[RPBE] Pt5RuGe2Si in Pm: density of states within about 0.2 eV of the Fermi level = 0.538 states/eV per atom
[PBEsol] gamma′-TiCo3: density of states within about 0.2 eV of the Fermi level = 1.323 states/eV per atom, mean Fermi velocity = 2.384 10⁵ m/s, shear modulus (Hill average) = 120.3 GPa, Young's modulus (Hill average) = 309.4 GPa, elastic constant C11 = 336.0 GPa, elastic constant C12 = 193.7 GPa
[r2SCAN] Li4CoZnIn2 in #160: density of states within about 0.2 eV of the Fermi level = 0.426 states/eV per atom
[PBE] CrVP2 in #44: density of states within about 0.2 eV of the Fermi level = 0.623 states/eV per atom, mean Fermi velocity = 2.804 10⁵ m/s